DFT results

[r2SCAN molecular dynamics] reconstructed clean monoclinic HfO2(001) after O → 2 F replacement at a density of 2.8 per nm², recoil ejection of Hf from the surface, kick along the outward normal to the Hf atom, which has 4 Hf-O and 2 Hf-F bonds to the surface and lies 1.21 Å below the highest atom, 1.06 nm² cell at 0 K, one trajectory after a recoil of 17.24 eV, the departing fragment being the kicked atoms with any ligands that hung on them, less any that have broken away: fragment rise at 145.09 fs = 3.51 Å, fragment rise at 188.08 fs = 4.02 Å